DFT results

PBEsol on r2SCAN geometries run on IrO2 (iridium(IV) oxide) (P42/mnm), vacancy-mediated migration of vanadium, on Ir's site, paired with a vacancy of Ir, rich limits set by the pure elements or spontaneous vacancies, ignoring other compounds (remark: the same calculation in r2SCAN missed its lab check; diffusion in real samples may be far faster) finished: activation energy of diffusion with equilibrium vacancies (Ir-rich) = 6.92 eV, activation energy of diffusion with equilibrium vacancies (O-rich) = 4.27 eV
PBEsol on r2SCAN geometries run on RhSi (Pnma), Ag migration by the vacancy mechanism, on Si's site, paired with a vacancy of Si, axes b < a < c, rich limits set by the pure elements or spontaneous vacancies, ignoring other compounds (remark: the same calculation in r2SCAN missed its lab check; diffusion in real samples may be far faster) finished: activation energy of diffusion with equilibrium vacancies (Rh-rich) = 1.95 eV, activation energy of diffusion with equilibrium vacancies (Si-rich) = 3.72 eV
optB86b-vdW on r2SCAN geometries run on ZrC (zirconium(IV) carbide) (Fm-3m), vacancy-mediated migration of Pd, on Zr's site, paired with a vacancy of Zr, rich limits set by the pure elements or spontaneous vacancies, ignoring other compounds (remark: the same calculation in r2SCAN missed its lab check; a lower path may be missing; diffusion in real samples may be far faster) finished: activation energy of diffusion with equilibrium vacancies (Zr-rich) = 9.54 eV, activation energy of diffusion with equilibrium vacancies (C-rich) = 8.35 eV
r2SCAN meta-GGA run on NbAl3 (I4/mmm), Mo migration by the vacancy mechanism, starting from Mo on Al's site and a vacancy of Al, whose lowest pair has Mo moved to Nb's site, rich limits set by the pure elements or spontaneous vacancies, ignoring other compounds (remark: this method missed its lab check; an upper bound; diffusion in real samples may be far faster) finished: activation energy of diffusion with equilibrium vacancies (Nb-rich) = 2.54 eV, activation energy of diffusion with equilibrium vacancies (Al-rich) = 3.18 eV
optB86b-vdW on r2SCAN geometries run on MoN (molybdenum mononitride) (Pnma), vacancy-mediated migration of Nb, on Mo's site, paired with a vacancy of Mo, axes b < c < a, rich limits set by the pure elements or spontaneous vacancies, ignoring other compounds (remark: the same calculation in r2SCAN missed its lab check; the perfect host can distort, which makes this less sure; diffusion in real samples may be far faster) finished: activation energy of diffusion with equilibrium vacancies (Mo-rich) = 4.02 eV, activation energy of diffusion with equilibrium vacancies (N-rich) = 2.95 eV
optB86b-vdW on r2SCAN geometries run on Au (gold) (Fm-3m), vacancy-mediated migration of Co, on Au's site, paired with a vacancy of Au (remark: the same calculation in r2SCAN missed its lab check on differences between solutes) finished: activation energy of diffusion with equilibrium vacancies = 1.37 eV, activation energy of diffusion at a fixed vacancy concentration = 0.76 eV
optB86b-vdW on r2SCAN geometries run on V2N (P-31m), Ir migration by the vacancy mechanism, on V's site, paired with a vacancy of V, rich limits set by the pure elements or spontaneous vacancies, ignoring other compounds (remark: the same calculation in r2SCAN missed its lab check; diffusion in real samples may be far faster) finished: activation energy of diffusion with equilibrium vacancies (V-rich) = 5.02 eV, activation energy of diffusion with equilibrium vacancies (N-rich) = 3.37 eV
RPBE on r2SCAN geometries run on Ta2C (ditantalum carbide) (P-3m1), vacancy-mediated migration of K, on Ta's site, paired with a vacancy of Ta, rich limits set by the pure elements or spontaneous vacancies, ignoring other compounds (remark: the same calculation in r2SCAN missed its lab check; diffusion in real samples may be far faster) finished: activation energy of diffusion with equilibrium vacancies (Ta-rich) = 7.10 eV, activation energy of diffusion with equilibrium vacancies (C-rich) = 6.11 eV